Relaxed structures from a DFT study of Cd on Si's site at the 30° Shockley partial in Si (Fd-3m)

They can include metastable forms and reference structures, such as a clean host or a free molecule. Learned potentials proposed many of the starting structures, and made any amorphous part.

The defect in the perfect supercell (CdSi575, net moment 2 μB), relaxed in r2SCAN:
576
Lattice="20.0042 -18.8602 0 20.0042 18.8602 0 0 0 15.3993" pbc="T T T"
Si 22.225 -15.72 0
Si 22.222 -13.363 0.002
Si 17.781 -12.572 -0.001
Si 24.443 -12.581 0.004
Si 17.78 -10.215 0.001
Si 24.44 -10.223 0.008
Si 20.003 -9.43 0.002
Si 26.661 -9.44 0.01
Si 13.336 -7.073 -0.001
Si 20.001 -7.073 0.002
Si 26.629 -7.081 0.031
Si 15.558 -6.287 0.001
Si 22.223 -6.287 0.004
Si 28.841 -6.304 0.031
Si 15.559 -3.93 0.001
Si 22.228 -3.93 0.002
Si 11.114 -3.145 0
Si 17.782 -3.145 0.002
Si 24.451 -3.145 0.001
Si 11.114 -0.788 0.001
Si 17.782 -0.788 0.002
Si 24.451 -0.788 -0.001
Si 6.667 -0.005 0
Si 13.336 -0.002 0.002
Si 20.005 -0.001 0.001
Si 6.665 2.351 0.002
Si 13.335 2.355 0.003
Si 20.004 2.356 0
Si 8.888 3.134 0.005
Si 15.559 3.14 0.001
Si 22.227 3.142 -0.001
Si 8.883 5.488 0.006
Si 15.557 5.497 0.002
Si 11.107 6.273 0.01
Si 17.779 6.285 0
Si 11.099 8.626 0.013
Si 13.336 9.378 0.032
Si 13.383 11.696 0.147
Si 18.891 -15.718 1.923
Si 18.889 -13.36 1.925
Si 25.557 -13.364 1.929
Si 14.446 -12.571 1.923
Si 21.111 -12.576 1.927
Si 14.446 -10.215 1.924
Si 21.109 -10.219 1.929
Si 27.775 -10.224 1.934
Si 10.001 -9.43 1.922
Si 16.669 -9.429 1.925
Si 23.33 -9.434 1.932
Si 10.003 -7.073 1.922
Si 16.668 -7.072 1.926
Si 23.316 -7.076 1.939
Si 29.991 -7.083 1.938
Si 12.225 -6.287 1.923
Si 18.891 -6.287 1.928
Si 25.53 -6.29 1.948
Si 5.556 -3.931 1.921
Si 12.225 -3.93 1.925
Si 18.893 -3.93 1.927
Si 25.563 -3.932 1.926
Si 32.231 -3.934 1.906
Si 27.791 -3.15 1.916
Si 7.779 -3.146 1.923
Si 14.448 -3.144 1.926
Si 21.116 -3.144 1.927
Si 34.451 -3.143 1.915
Si 1.112 -0.787 1.921
Si 7.779 -0.79 1.925
Si 14.448 -0.787 1.926
Si 21.116 -0.787 1.926
Si 27.786 -0.79 1.921
Si 34.451 -0.785 1.916
Si 3.334 -0.002 1.923
Si 10.002 -0.006 1.927
Si 16.671 -0.002 1.926
Si 23.339 -0.002 1.924
Si 30.005 0.008 1.919
Si 36.674 0 1.918
Si 3.333 2.355 1.925
Si 10 2.35 1.929
Si 16.67 2.355 1.927
Si 23.338 2.356 1.923
Si 30.005 2.364 1.92
Si 36.673 2.358 1.921
Si 5.555 3.139 1.927
Si 12.223 3.134 1.93
Si 18.892 3.142 1.926
Si 25.561 3.142 1.922
Si 32.229 3.146 1.919
Si 12.222 5.489 1.934
Si 18.892 5.499 1.925
Si 25.56 5.499 1.921
Si 32.228 5.503 1.921
Si 7.775 6.28 1.931
Si 14.451 6.256 1.941
Si 21.114 6.285 1.923
Si 27.782 6.287 1.92
Si 21.114 8.643 1.921
Si 27.783 8.644 1.921
Si 9.994 9.42 1.936
Si 16.664 9.428 1.922
Si 23.337 9.429 1.921
Si 16.677 11.788 1.92
Si 23.339 11.786 1.919
Si 18.9 12.573 1.921
Si 25.561 12.573 1.921
Si 18.892 14.931 1.917
Si 21.116 15.716 1.919
Si 32.214 -6.294 1.956
Si 14.454 8.604 1.951
Si 20.003 -16.503 3.847
Si 22.226 -15.718 3.849
Si 15.556 -13.359 3.847
Si 17.779 -12.574 3.849
Si 11.112 -10.215 3.847
Si 13.335 -9.429 3.848
Si 13.335 -7.072 3.849
Si 8.893 -6.288 3.846
Si 8.892 -3.931 3.848
Si 28.896 -3.933 3.847
Si 35.563 -3.928 3.84
Si 4.446 -3.145 3.846
Si 11.114 -3.146 3.85
Si 31.118 -3.145 3.833
Si 4.446 -0.788 3.848
Si 24.45 -0.787 3.85
Si 31.117 -0.786 3.839
Si 37.786 -0.786 3.843
Si 0 -0.001 3.845
Si 6.669 -0.003 3.85
Si 26.674 -0.003 3.846
Si 33.34 0.001 3.841
Si 20.004 2.356 3.85
Si 26.672 2.355 3.846
Si 33.339 2.358 3.844
Si 22.227 3.142 3.848
Si 28.893 3.147 3.845
Si 35.562 3.144 3.845
Si 22.226 5.499 3.847
Si 28.893 5.504 3.845
Si 24.449 6.285 3.846
Si 31.116 6.288 3.845
Si 17.78 8.643 3.848
Si 24.449 8.642 3.845
Si 20.003 9.429 3.847
Si 26.671 9.431 3.845
Si 20.01 11.786 3.846
Si 26.675 11.787 3.844
Si 15.554 12.575 3.839
Si 22.232 12.573 3.845
Si 22.228 14.93 3.844
Si 17.782 15.717 3.842
Si 22.224 -13.361 3.851
Si 24.446 -12.576 3.853
Si 17.778 -10.216 3.851
Si 24.445 -10.219 3.855
Si 20 -9.431 3.853
Si 26.667 -9.434 3.858
Si 19.994 -7.074 3.857
Si 26.663 -7.076 3.86
Si 15.557 -6.287 3.85
Si 22.213 -6.287 3.862
Si 28.887 -6.291 3.862
Si 15.559 -3.93 3.851
Si 22.228 -3.93 3.852
Si 17.782 -3.145 3.852
Si 24.452 -3.144 3.851
Si 11.114 -0.789 3.851
Si 17.782 -0.788 3.851
Si 13.337 -0.004 3.853
Si 20.005 -0.002 3.851
Si 6.667 2.354 3.852
Si 13.336 2.352 3.855
Si 8.89 3.139 3.853
Si 15.562 3.13 3.858
Si 8.888 5.496 3.855
Si 15.564 5.483 3.864
Si 11.111 6.28 3.857
Si 17.781 6.284 3.851
Si 11.108 8.637 3.86
Si 13.331 9.423 3.856
Si 13.333 11.781 3.868
Si 18.892 -15.716 5.772
Si 18.891 -13.359 5.774
Si 25.559 -13.361 5.778
Si 14.445 -12.572 5.771
Si 21.114 -12.574 5.776
Si 14.445 -10.215 5.773
Si 21.113 -10.217 5.777
Si 27.781 -10.218 5.782
Si 10.001 -9.429 5.771
Si 16.667 -9.43 5.775
Si 23.335 -9.431 5.78
Si 10.002 -7.072 5.772
Si 16.665 -7.073 5.777
Si 23.335 -7.074 5.781
Si 30.002 -7.074 5.787
Si 12.224 -6.287 5.774
Si 18.885 -6.287 5.779
Si 25.558 -6.288 5.785
Si 32.222 -6.283 5.774
Si 5.559 -3.93 5.771
Si 12.225 -3.931 5.775
Si 18.893 -3.93 5.777
Si 25.563 -3.931 5.777
Si 32.229 -3.926 5.762
Si 7.781 -3.145 5.773
Si 14.448 -3.145 5.776
Si 21.117 -3.144 5.777
Si 27.786 -3.146 5.774
Si 34.452 -3.141 5.764
Si 1.113 -0.786 5.77
Si 7.781 -0.788 5.774
Si 14.448 -0.789 5.777
Si 21.116 -0.787 5.776
Si 27.785 -0.788 5.772
Si 34.452 -0.783 5.766
Si 3.335 -0.001 5.772
Si 10.003 -0.002 5.776
Si 16.672 -0.007 5.778
Si 23.339 -0.001 5.774
Si 30.006 0.002 5.764
Si 36.675 0.001 5.768
Si 16.674 2.348 5.78
Si 3.334 2.357 5.774
Si 10.002 2.355 5.778
Si 23.338 2.356 5.773
Si 30.005 2.36 5.767
Si 36.674 2.359 5.77
Si 5.556 3.142 5.776
Si 12.225 3.14 5.779
Si 18.893 3.141 5.776
Si 25.561 3.141 5.771
Si 32.228 3.146 5.768
Si 12.223 5.497 5.781
Si 18.894 5.499 5.775
Si 25.56 5.499 5.771
Si 32.227 5.503 5.77
Si 7.778 6.284 5.78
Si 14.446 6.282 5.78
Si 21.116 6.285 5.773
Si 27.78 6.292 5.768
Si 14.446 8.64 5.782
Si 21.116 8.642 5.771
Si 27.782 8.647 5.77
Si 9.999 9.428 5.783
Si 16.667 9.431 5.773
Si 23.339 9.429 5.77
Si 16.672 11.789 5.764
Si 23.348 11.786 5.766
Si 18.896 12.575 5.767
Si 25.568 12.573 5.769
Si 18.895 14.933 5.766
Si 21.118 15.717 5.769
Si 20.005 -16.501 7.696
Si 22.227 -15.717 7.699
Si 15.557 -13.357 7.696
Si 22.226 -13.359 7.7
Si 17.78 -12.572 7.698
Si 24.449 -12.574 7.703
Si 11.112 -10.214 7.696
Si 17.779 -10.215 7.7
Si 24.448 -10.217 7.704
Si 13.334 -9.429 7.698
Si 20.002 -9.43 7.702
Si 26.671 -9.431 7.707
Si 13.334 -7.072 7.7
Si 19.999 -7.073 7.702
Si 26.672 -7.073 7.71
Si 8.892 -6.287 7.698
Si 15.556 -6.286 7.702
Si 22.221 -6.287 7.703
Si 28.897 -6.288 7.717
Si 8.891 -3.93 7.698
Si 15.559 -3.93 7.701
Si 22.229 -3.93 7.702
Si 28.898 -3.93 7.702
Si 35.567 -3.923 7.688
Si 4.449 -3.143 7.695
Si 11.114 -3.145 7.7
Si 17.783 -3.146 7.703
Si 24.453 -3.145 7.702
Si 31.119 -3.136 7.687
Si 4.448 -0.786 7.696
Si 11.114 -0.788 7.701
Si 17.783 -0.789 7.704
Si 24.45 -0.787 7.699
Si 31.117 -0.778 7.689
Si 37.788 -0.783 7.692
Si 0.003 0.002 7.695
Si 6.67 -0.001 7.699
Si 13.337 -0.002 7.702
Si 20.005 -0.001 7.701
Si 26.673 -0.003 7.698
Si 33.341 0.005 7.69
Si 6.669 2.357 7.7
Si 13.336 2.355 7.704
Si 20.005 2.356 7.701
Si 26.672 2.356 7.696
Si 33.34 2.362 7.692
Si 8.891 3.142 7.702
Si 15.56 3.137 7.702
Si 22.227 3.142 7.699
Si 35.563 3.146 7.694
Si 28.89 3.154 7.687
Si 8.89 5.499 7.705
Si 15.561 5.495 7.701
Si 22.227 5.499 7.698
Si 28.892 5.509 7.691
Si 11.113 6.286 7.706
Si 17.781 6.286 7.699
Si 24.449 6.286 7.696
Si 31.116 6.29 7.694
Si 11.111 8.643 7.708
Si 17.781 8.644 7.698
Si 24.45 8.643 7.696
Si 13.333 9.433 7.707
Si 20.005 9.43 7.695
Si 26.672 9.43 7.696
Si 13.34 11.792 7.679
Si 20.023 11.787 7.682
Si 26.674 11.787 7.697
Si 15.563 12.579 7.69
Si 22.241 12.574 7.688
Si 22.232 14.932 7.692
Si 17.786 15.72 7.691
Si 18.894 -15.714 9.621
Si 18.892 -13.357 9.623
Si 25.561 -13.36 9.627
Si 14.447 -12.569 9.621
Si 21.114 -12.573 9.624
Si 14.447 -10.213 9.623
Si 21.113 -10.216 9.626
Si 27.782 -10.217 9.632
Si 10.001 -9.43 9.622
Si 16.669 -9.428 9.624
Si 23.335 -9.432 9.628
Si 10.002 -7.073 9.623
Si 16.669 -7.072 9.626
Si 23.33 -7.074 9.627
Si 30.011 -7.074 9.645
Si 12.224 -6.287 9.624
Si 18.891 -6.287 9.627
Si 25.551 -6.289 9.629
Si 32.232 -6.273 9.592
Si 5.558 -3.93 9.621
Si 12.225 -3.93 9.625
Si 18.894 -3.93 9.627
Si 25.566 -3.931 9.627
Si 32.234 -3.914 9.61
Si 7.78 -3.145 9.623
Si 14.448 -3.144 9.626
Si 21.117 -3.144 9.627
Si 27.792 -3.149 9.632
Si 34.458 -3.134 9.611
Si 1.117 -0.783 9.619
Si 7.78 -0.788 9.624
Si 14.448 -0.787 9.627
Si 21.117 -0.787 9.626
Si 27.786 -0.788 9.622
Si 34.455 -0.776 9.614
Si 3.338 0.001 9.621
Si 10.003 -0.002 9.625
Si 16.671 -0.002 9.627
Si 23.34 -0.001 9.625
Si 29.999 0.027 9.601
Si 36.678 0.006 9.617
Si 3.336 2.358 9.623
Si 10.002 2.355 9.627
Si 16.671 2.356 9.628
Si 23.339 2.356 9.624
Si 30.001 2.377 9.61
Si 36.676 2.363 9.619
Si 5.558 3.143 9.625
Si 12.224 3.142 9.629
Si 18.893 3.143 9.625
Si 25.561 3.142 9.622
Si 32.228 3.151 9.616
Si 12.223 5.5 9.631
Si 18.892 5.5 9.625
Si 25.56 5.5 9.621
Si 32.228 5.507 9.619
Si 7.779 6.286 9.63
Si 14.448 6.279 9.626
Si 21.115 6.286 9.623
Si 27.782 6.288 9.62
Si 14.448 8.637 9.627
Si 21.116 8.644 9.621
Si 27.783 8.645 9.621
Si 10.001 9.43 9.633
Si 16.67 9.435 9.624
Si 23.338 9.429 9.62
Si 16.713 11.794 9.594
Si 23.34 11.787 9.62
Si 18.925 12.578 9.604
Si 25.562 12.573 9.621
Si 18.903 14.936 9.613
Si 21.123 15.72 9.617
Si 13.442 11.777 11.403
Si 20.007 -16.498 11.546
Si 22.228 -15.716 11.548
Si 15.559 -13.353 11.545
Si 22.225 -13.359 11.549
Si 17.782 -12.57 11.548
Si 11.113 -10.215 11.547
Si 17.781 -10.213 11.549
Si 13.335 -9.429 11.548
Si 13.335 -7.072 11.549
Si 8.891 -6.287 11.547
Si 8.891 -3.93 11.548
Si 35.577 -3.912 11.533
Si 4.446 -3.144 11.546
Si 11.114 -3.144 11.55
Si 31.116 -3.093 11.518
Si 4.446 -0.787 11.547
Si 24.452 -0.788 11.549
Si 37.794 -0.776 11.541
Si 31.111 -0.746 11.519
Si 0.007 0.004 11.543
Si 6.669 -0.002 11.549
Si 26.674 -0.001 11.547
Si 33.345 0.012 11.538
Si 20.004 2.357 11.55
Si 26.673 2.356 11.546
Si 33.343 2.368 11.54
Si 22.227 3.142 11.548
Si 28.894 3.146 11.544
Si 35.566 3.151 11.544
Si 22.226 5.5 11.548
Si 28.894 5.503 11.546
Si 17.78 6.287 11.549
Si 24.449 6.286 11.546
Si 31.117 6.288 11.546
Si 17.781 8.644 11.548
Si 24.449 8.643 11.546
Si 20.004 9.43 11.546
Si 26.671 9.43 11.546
Si 20.007 11.788 11.544
Si 26.673 11.787 11.546
Si 15.612 12.589 11.511
Si 22.229 12.573 11.546
Si 22.228 14.931 11.545
Si 17.793 15.726 11.537
Si 24.447 -12.576 11.552
Si 24.447 -10.218 11.553
Si 20.004 -9.429 11.552
Si 26.67 -9.435 11.558
Si 20.002 -7.072 11.552
Si 26.664 -7.074 11.551
Si 15.558 -6.287 11.55
Si 22.225 -6.287 11.554
Si 28.893 -6.298 11.574
Si 15.559 -3.93 11.551
Si 22.229 -3.93 11.552
Si 28.91 -3.935 11.559
Si 17.782 -3.145 11.551
Si 24.452 -3.145 11.551
Si 11.114 -0.787 11.55
Si 17.782 -0.787 11.551
Si 13.336 -0.001 11.552
Si 20.005 -0.001 11.55
Si 6.667 2.355 11.55
Si 13.335 2.356 11.553
Si 8.891 3.141 11.551
Si 15.558 3.141 11.552
Si 8.889 5.498 11.555
Si 15.558 5.499 11.553
Si 11.112 6.292 11.556
Si 11.106 8.653 11.562
Si 13.334 9.438 11.554
Si 32.275 -3.76 13.421
Si 18.904 -15.702 13.472
Si 25.542 -13.383 13.478
Si 18.898 -13.349 13.473
Si 14.447 -12.572 13.471
Si 21.119 -12.568 13.475
Si 27.748 -10.266 13.485
Si 14.447 -10.215 13.473
Si 21.116 -10.213 13.477
Si 10.001 -9.43 13.472
Si 16.669 -9.429 13.474
Si 23.339 -9.429 13.479
Si 29.861 -7.169 13.53
Si 10.002 -7.073 13.472
Si 16.669 -7.072 13.475
Si 23.337 -7.072 13.479
Si 12.224 -6.287 13.474
Si 18.891 -6.287 13.477
Si 25.56 -6.289 13.483
Cd 32.201 -6.273 13.468
Si 5.557 -3.93 13.471
Si 12.225 -3.93 13.474
Si 18.894 -3.93 13.476
Si 25.564 -3.931 13.476
Si 7.78 -3.145 13.473
Si 14.448 -3.144 13.475
Si 21.117 -3.144 13.476
Si 27.787 -3.146 13.474
Si 34.49 -3.08 13.455
Si 1.109 -0.79 13.47
Si 7.78 -0.788 13.474
Si 14.448 -0.787 13.476
Si 21.117 -0.787 13.475
Si 27.786 -0.788 13.471
Si 34.486 -0.737 13.462
Si 3.331 -0.008 13.472
Si 10.002 -0.002 13.475
Si 16.671 -0.002 13.476
Si 23.34 -0.002 13.474
Si 30.008 0.001 13.465
Si 36.7 0.034 13.466
Si 3.326 2.347 13.474
Si 10.001 2.355 13.477
Si 16.671 2.355 13.476
Si 23.338 2.356 13.473
Si 30.006 2.359 13.469
Si 36.688 2.383 13.469
Si 5.547 3.126 13.476
Si 12.224 3.142 13.477
Si 18.892 3.142 13.475
Si 25.561 3.142 13.471
Si 32.229 3.144 13.468
Si 12.222 5.501 13.48
Si 18.892 5.5 13.474
Si 25.56 5.5 13.471
Si 32.228 5.502 13.47
Si 7.755 6.25 13.48
Si 14.444 6.288 13.477
Si 21.114 6.286 13.472
Si 27.782 6.288 13.47
Si 14.445 8.648 13.48
Si 21.114 8.644 13.471
Si 27.782 8.645 13.471
Si 9.951 9.374 13.491
Si 16.668 9.43 13.473
Si 23.337 9.429 13.471
Si 16.666 11.786 13.465
Si 23.34 11.787 13.47
Si 18.89 12.573 13.469
Si 25.562 12.573 13.471
Si 18.891 14.931 13.467
Si 21.114 15.714 13.469
Si 20.003 -16.503 15.397
Si 15.558 -13.356 15.397
Si 11.113 -10.216 15.396
Si 13.335 -9.43 15.398
Si 8.891 -6.288 15.397
Si 8.891 -3.93 15.398
Si 28.905 -3.943 15.389
Si 35.554 -3.926 15.385
Si 4.445 -3.146 15.396
Si 31.127 -3.142 15.375
Si 4.444 -0.789 15.397
Si 31.117 -0.78 15.396
Si 37.786 -0.784 15.392
Si 0 -0.002 15.396
Si 26.674 -0.002 15.396
Si 33.343 0.002 15.389
Si 26.672 2.356 15.396
Si 33.341 2.36 15.394
Si 28.894 3.145 15.394
Si 35.564 3.147 15.395
Si 22.226 5.5 15.397
Si 28.894 5.502 15.394
Si 24.448 6.285 15.396
Si 31.117 6.287 15.395
Si 17.78 8.643 15.398
Si 24.449 8.643 15.395
Si 20.003 9.43 15.396
Si 26.671 9.43 15.395
Si 20.005 11.787 15.393
Si 26.673 11.787 15.396
Si 15.551 12.572 15.391
Si 22.227 12.572 15.394
Si 22.226 14.929 15.394
Si 17.777 15.715 15.391
